Q: What does r²SCAN give for Hf3AlC2 MAX phase?
A: The V/N is 15.2 Å³/atom.